DLPNO-CCSD(T)/CBS//B3LYP-D4 plus ωB97M-V/SMD solvation with no outer waters and a literature proton hydration energy predicts that the aqueous-phase deprotonation [Zn(C3H4N2)(H2O)5]²⁺ → [Zn(C3H4N2)(OH)(H2O)3]⁺ + H⁺ + H2O (ligand, in any protonation state: pyrazole) (remark: the same calculation in ωB97M-V/SMD missed its lab check; the method's mean absolute error on like measurements is 4.4 log units) has an acidity constant pK_a at 25 °C of 6.9.

ωB97M-V/SMD//B3LYP-D4 with 12 explicit outer waters predicts that the loss of H⁺ from [Ti(H3SiO4)(OH)(H2O)4]²⁺ to form [Ti(H3SiO4)(OH)2(H2O)3]⁺ in aqueous solution (ligand, in any protonation state: silicate) (remark: this method missed its lab check; the method's mean absolute error on like measurements is 1.6 log units) has an acidity constant pK_a at 25 °C of 1.9 and a standard free energy of reaction (ΔG°_r, 25 °C) of 10.7 kJ mol⁻¹.

ωB97M-V/SMD//B3LYP-D4 with no outer waters and a literature proton hydration energy gives the aqueous equilibrium C6H13NO4 ⇌ C6H12NO4⁻ + H⁺ (ligand, in any protonation state: bicinate) (remark: this method missed its lab check; the method's mean absolute error on like measurements is 3.0 log units) an acidity constant pK_a at 25 °C of 10.0 and a standard free energy of reaction (ΔG°_r, 25 °C) of 57.2 kJ mol⁻¹.

ωB97M-V/SMD//B3LYP-D4 with 12 explicit outer waters plus a DLPNO-CCSD(T) correction found without them gives the aqueous equilibrium [Co(OH)2(H2O)4]⁺ ⇌ [Co(OH)3(H2O)3] + H⁺ (remark: the same calculation in ωB97M-V/SMD missed its lab check; the method's mean absolute error on like measurements is 1.9 log units; a large T1 diagnostic) an acidity constant pK_a at 25 °C of 5.7.

ωB97M-V/SMD//B3LYP-D4 with no outer waters and a literature proton hydration energy gives the dissociation of [Ge(C3H2O4)(OH)3(H2O)]⁻ into [Ge(C3H2O4)(OH)4]²⁻ and H⁺ in water (ligand, in any protonation state: malonate) (remark: this method missed its lab check; the method's mean absolute error on like measurements is 4.1 log units) an acidity constant pK_a at 25 °C of 4.6 and a standard free energy of reaction (ΔG°_r, 25 °C) of 26.4 kJ mol⁻¹.

r2SCAN-D4/SMD//B3LYP-D4 with 12 explicit outer waters predicts that the aqueous equilibrium [Ru(C3H3O4)(H2O)4]²⁺ ⇌ [Ru(C3H2O4)(H2O)4]⁺ + H⁺ (ligand, in any protonation state: malonate) (remark: the same calculation in ωB97M-V/SMD missed its lab check; the method's mean absolute error on like measurements is 2.6 log units) has an acidity constant pK_a at 25 °C of -4.7.

r2SCAN-D4/SMD//B3LYP-D4 with no outer waters and a literature proton hydration energy gives the loss of H⁺ from [Co(H2PO4)(H2O)5]²⁺ to form [Co(HPO4)(H2O)5]⁺ in aqueous solution (ligand, in any protonation state: phosphate) (remark: the same calculation in ωB97M-V/SMD missed its lab check; the method's mean absolute error on like measurements is 4.0 log units) an acidity constant pK_a at 25 °C of -2.8.

r2SCAN-D4/SMD//B3LYP-D4 with no outer waters and a literature proton hydration energy gives [Ir(OH)2(H2O)4]⁺(aq) = [Ir(OH)3(H2O)3](aq) + H⁺(aq) (remark: the same calculation in ωB97M-V/SMD missed its lab check; the method's mean absolute error on like measurements is 4.0 log units) an acidity constant pK_a at 25 °C of 5.2.